GGA-PBE gives Rh2O3 (space group R-3c) (+2% biaxial strain in the (0001) plane) a volume of 11.0 Å³/atom. GGA-PBEsol gives HfTi2MoN4 (space group P3m1) (at 3 GPa) a volume of 9.8 Å³/atom. SevenNet-0 (machine-learned potential) predicts that rhombohedral Ge1 Si1 (space group R3m, #160) has a volume of 22.0 Å³/atom. PET-OMAD-S (machine-learned potential) predicts that WTiO4 (space group Pmn21) (-2% biaxial strain in the (001) plane) has a volume of 10.6 Å³/atom. GGA-PBEsol gives monoclinic As3 B4 Sb1 (space group Cm, #8) ((001)-plane biaxial strain: -3%) a volume of 14.0 Å³/atom. r2SCAN meta-GGA predicts that hexagonal Hf1 N2 W1 (space group P-6m2, #187) ((10-10)-plane biaxial strain: +2%) has a volume of 11.3 Å³/atom. PET-OMat-S (machine-learned potential) predicts that monoclinic Ag3 Ca2 Ga3 (space group Pm, #6) ((010)-plane biaxial strain: +3%) has a volume of 22.3 Å³/atom. PET-OMat-S (machine-learned potential) gives monoclinic Ge1 Si7 Sn2 (space group Cm, #8) ((010)-plane biaxial strain: -2%) a volume of 22.7 Å³/atom.